Within rev-vdW-DF2, BaRh (P6₃/mmc, hexagonal) is found to have a net magnetic moment of 0.00 μB/atom.

AgCd₂InS₄ (Cm, monoclinic) was studied in r²SCAN+rVV10, where its net magnetic moment equals 0.00 μB/atom.

Within HSE06, N₃Sr₂Ta (C2/c, monoclinic) is found to have a net magnetic moment of 0.00 μB/atom.

Within r2SCAN, NScZr₃ (Pm-3m, cubic) is found to have a net magnetic moment of 0.00 μB/atom.

Within optB86b-vdW, PdRh (R-3m, rhombohedral) is found to have a net magnetic moment of 0.00 μB/atom.

Within r2SCAN, Al₂O₄Ra (P6₃22, hexagonal) is found to have a net magnetic moment of 0.00 μB/atom.

Within r2SCAN, GdNiGa3 (I4mm) is found to have a net magnetic moment of 0.00 μB/atom.

Within r²SCAN+rVV10, CdIn₄SSb₄ (R3m, rhombohedral) is found to have a net magnetic moment of 0.00 μB/atom.

Within r2SCAN, LiPt₂Sc₂ (P4/mbm, tetragonal) is found to have a net magnetic moment of 0.00 μB/atom.

CuIn3Sb2Te2 (P-4m2) was studied in HSE06+D3, where its net magnetic moment equals 0.00 μB/atom.

Within r²SCAN+rVV10, Nb3Te2 (I4/mmm) is found to have a net magnetic moment of 0.00 μB/atom.

Within r²SCAN+rVV10, ordered Mg₀.₂₅Hg₀.₂₅Cd₀.₅Se (I-42m, tetragonal) is found to have a net magnetic moment of 0.00 μB/atom.